Q: What does DFT (LDA) give for a SnS-type single-layer SiGeSeTe (top sublayer Si + Se, bottom sublayer Ge + Te) (relaxed from a polar start) (remark: not checked against measurements; another form is lower than the polar one)?
A: The lattice constant along the armchair (AC) axis is 4.174 Å, the zigzag lattice parameter azz is 3.966 Å, the thickness from atomic positions (z_max − z_min) is 2.77 Å, the ferroelectric displacement of the metal atoms in the armchair direction is 0.308 Å and the voltage of the top-side vacuum with respect to the bottom-side vacuum is -0.322 V.